compound	symmetry	case	theory	remark	result
Yb2Au2Pb	P4/mbm	Sn substituting for Pb, 1 in 6	DFT-PBEsol	-	substitution energy -0.32 eV
rhombohedral ScZrPSe	R3m	-	r²SCAN+rVV10	-	density of states within about 0.2 eV of the Fermi level 0.284 states/eV per atom; mean Fermi velocity 3.314 10⁵ m/s
rhombohedral Sc₄Co₂Au(0001) slab	R3̄m	7.1 Å thin film	hybrid DFT (HSE06)	-	density of states within about 0.2 eV of the Fermi level 0.527 states/eV per atom
CoNi2	Immm	(001) surface, 11.0 Å film	HISS	doubtful: the cells may be in different spin or electronic states, so their differences needn't come from the stated change	density of states within about 0.2 eV of the Fermi level 0.255 states/eV per atom; spin polarisation near the Fermi level -18.19 %; largest spin moment on one atom 2.252 μB
rhombohedral BaPdAgZn	R3m	-	r²SCAN+D3(BJ)-ATM	-	calculated band gap 0.00 eV
Ti2C	Fd-3m	-	HSEsol	-	density of states within about 0.4 eV of the Fermi level 0.316 states/eV per atom
rhombohedral AuSb(112̄0) slab	R3̄m	8.2 Å thin film	rev-vdW-DF2	-	density of states within about 0.2 eV of the Fermi level 0.352 states/eV per atom
AuAg2In	P-3m1	(11-20) surface, 9.1 Å film	PET-OMat-S (machine-learned potential)	-	surface energy 0.50 J/m2
hexagonal Co₃Pd₂	P6₃/mmc	-	DFT (r2SCAN)	-	density of states within about 0.4 eV of the Fermi level 0.754 states/eV per atom; spin polarisation near the Fermi level -63.14 %; largest spin moment on one atom 2.112 μB
rhombohedral Mg₂InVO₆	R3	neutral vacancy on the indium sublattice, 40-atom cell, chemical potentials of the pure elements	DFT-PBEsol	-	formation energy 7.11 eV
tetragonal LiAg₂PSe₄	I4̄2m	-	r²SCAN+D4	-	volume 24.4 Å³/atom
trigonal Hf₃MoC₂Si₂	P3m1	neutral vacancy on the carbon sublattice (next to 6 Hf), 32-atom cell, chemical potentials of the pure elements	DFT-PBEsol	-	formation energy 3.12 eV